Crystal; Symmetry; Case; Theory; Largest atomic shift in the host crystal [Å]
Cu6Zn5Ge; P2/m; neutral N_i, calculated in a cell of 24 atoms; r2SCAN; 0.212
Pb2CdSn2S5; C2/m; neutral S_i, calculated in a cell of 30 atoms; HSE06; 0.826
Cr2Ru; Fd-3m; neutral He interstitial, 24-atom cell; r2SCAN; 0.203
AgAuS2; C2/m; neutral Ag interstitial, 36-atom cell; r2SCAN; 1.334
Sc2ZrNiCu2Al3; Amm2; neutral C_i, calculated in a cell of 36 atoms; r2SCAN; 0.166
RuI3; P63/mcm; neutral O_i, calculated in a cell of 24 atoms; r2SCAN+D3(BJ); 1.032
Nb5Ge; Cmmm; neutral Vac_Nb (site 1 of 3), calculated in a cell of 24 atoms; r2SCAN; 0.097
RbTlO; C2/m; neutral O interstitial, 36-atom cell; r2SCAN; 0.235
Ta4V3; P6/mmm; neutral Va_V, calculated in a cell of 28 atoms; r2SCAN; 0.149
CaCu2Zn2; I4/mmm; neutral Cu_i, calculated in a cell of 25 atoms; r2SCAN; 0.748
In5Ga3Te8; I4/mmm; neutral H_i, calculated in a cell of 32 atoms; r2SCAN; 0.665
Ba2SrAu; P4/mmm; neutral Au interstitial, 32-atom cell; r2SCAN; 0.138